O vacancy decorated with 2 F atoms near the amorphous HfO2/amorphous InGa3Zn2O8 interface (distance from interface 1 into the amorphous InGa3Zn2O8: 6.3 Å) was studied in HSE06 hybrid DFT (remark: one site in one model; a nearby site is lower; a lower state of another sort isn't counted; a lower structure may be missing; not checked against measurements), where its passivation energy gain relative to 2 free F atoms (positive = bound), for the Fermi level at E_V in a-InGa3Zn2O8 equals 4.43 eV and its binding energy of 2 F relative to free atoms (positive = bound), with the Fermi level at midgap of amorphous InGa3Zn2O8 equals 7.29 eV. an O vacancy with added H near the interface of amorphous Al2O3 on β-Ga2O3(-201) (1.1 Å into the β-Ga2O3 from interface 1) was studied in r2SCAN meta-GGA (remark: one site in one model; the passivant doesn't stay bonded at the defect; its depth differs with its charge; the same calculation in HSE06 missed its lab check), where its (+3/+1) defect level above E_V of β-Ga2O3 equals 1.37 eV. Within binary-encounter-Bethe (BEB) theory on Hartree-Fock orbitals with an ωB97M-V threshold, gaseous TiCpF2 (name: (cyclopentadienyl)difluorotitanium) (remark: not checked against measurements; Hartree-Fock's electronic state may differ from DFT's) is found to have a total electron-impact ionization cross section at 8 eV of 0.00464 Å², a total electron-impact ionization cross section at 10 eV of 0.455 Å², a total electron-impact ionization cross section at 12 eV of 1.14 Å², a total electron-impact ionization cross section at 15 eV of 2.08 Å², a total electron-impact ionization cross section at 20 eV of 4.69 Å² and a total electron-impact ionization cross section at 30 eV of 9.30 Å². Within PBE0-D3(BJ)//ωB97X-D3(BJ), the formation of NbBr4 and SiBrCl3 from NbBr5 and SiCl3 via gas-phase abstraction (remark: the same calculation in ωB97M-V missed its lab check on transition metals' reaction enthalpies) is found to have a ΔH_rxn at 298 K of -165.6 kJ/mol. Within CCSD(T)//PBE0-D3(BJ), the gas-phase reaction Be(NEtMe)2 → BeH(NEtMe) + MeN=CHMe (remark: not checked against measurements; the saddle lies below the separated products) is found to have a H_TS − H_reactants at 298 K, single step of 159.1 kJ/mol. An N atom (in C12H34N4Zr; bonded to 2 C and Zr; one of 2 alike) of reacted Zr(NEtMe)4 (turned into C12H34N4Zr (with H2 from the slab, on O)) on amorphous SiO2 with 4.1 OH per nm² (coverage 0.69 per nm²) was studied in r2SCAN ΔSCF on r2SCAN+rVV10 geometries (remark: not checked against measurements; one small patch, and a learned potential made the glass; the surface is metastable, as it has a lower form; other products may be lower), where its N 1s core-level shift (CLS) referenced to N bonded to 2 C and Zr in a free Zr(NMeEt)4 molecule equals 1.16 eV, its initial-state part of the N 1s shift (relative to N bonded to 2 C and Zr in gaseous Zr(NEtMe)4) equals 1.72 eV and its final-state (screening) part of the N 1s shift (relative to N bonded to 2 C and Zr in gaseous Zr(NEtMe)4) equals -0.56 eV. Within r2SCAN-D4//ωB97X-D3(BJ), the gas-phase dissociation Si(vinyl)Cl → Si(vinyl) + Cl (remark: not checked against measurements) is found to have a D_0 of 4.43 eV. Within rev-vdW-DF2, adsorbed CO on the Si-terminated (111) surface of CoSi2 at a preadsorbed Si coverage of 16.1 atoms nm⁻² (simulation cell of 1.12 nm² in the surface plane) is found to have a shortest C–Si bond length between adsorbate and surface of 1.85 Å and an intramolecular C–O bond length of the adsorbed species of 1.15 Å. A Zn atom (neighbours O at 1.94, 1.98 and 2.04 Å; nearest metal Zn at 2.82 Å; 1.9 Å from the defect) with the most spin in its sphere at an O vacancy (charge +1; the missing O was bonded to 1 In and 3 Zn; nearest metals Zn at 1.9 Å, Zn at 1.9 Å, Zn at 2.5 Å, In at 2.6 Å and In at 3.3 Å) in amorphous In-Zn oxide (In:Zn = 1:3) was studied in r2SCAN meta-GGA (remark: not checked against measurements; a learned potential made the glass; it may ionize in a larger cell; the isotropic part lacks core polarization; this form is never the stable one in HSE06), where its isotropic part of the ⁶⁷Zn hyperfine interaction equals 224 MHz, its principal ⁶⁷Zn hyperfine coupling constant of smallest magnitude equals 215 MHz, its ⁶⁷Zn hyperfine coupling A_yy (intermediate-magnitude principal value) equals 218 MHz and its ⁶⁷Zn hyperfine principal value (largest in magnitude) equals 238 MHz. The reaction Si-H + HBr → Si-Br + H2 of one molecule with one Si-H bond in hydrogenated amorphous silicon nitride (SiN:H) with 20% H (modelled as Si44N62H26) (at one 1.48 Å bond picked for a low transition state, with the attacked Si bonded to H at 1.48, N at 1.74, N at 1.75 and N at 1.78 Å, and the leaving H to 1 Si) was studied in rev-vdW-DF2 on r2SCAN+rVV10 geometries (remark: not checked against measurements; the glass is a bond-switching model), where its E(pre-reaction complex) − E(empty glass) − E(free molecule) equals -0.74 eV. Within transition-state theory on r2SCAN+rVV10, the reaction H* + H* → H2(g) (recombinative desorption) at two neighbouring top atoms (Ga-H and Ga-H) on hydrogen-terminated GaN(0001) surface (θ(H) = 3/4, in-plane cell area 1.05 nm²) (remark: this method missed its lab check on barriers) is found to have a log k (base 10, s⁻¹), 700 °C of 1.3, a log k (base 10, s⁻¹), 900 °C of 3.6 and a log k (base 10, s⁻¹), 1100 °C of 5.2. Within ωB97M-V//ωB97X-D3(BJ), Co(CO)4–Co(CO)4 bond cleavage in gas-phase Co2(CO)8 (remark: not checked against measurements; the double hybrid and the other functionals disagree) is found to have a D_0 of 0.58 eV.